Within r2SCAN, Ni-doped Al Σ5 (210)[001] symmetric tilt grain boundary (fcc) (solute on the Al site 2.0 Å away from the interface plane, boundary area of 0.89 nm² per solute atom) (remark: this method missed its lab check; may depend on the cell's size) is found to have a segregation energy from substitutional solution in bulk aluminum (negative when the solute is bound) of -0.08 eV.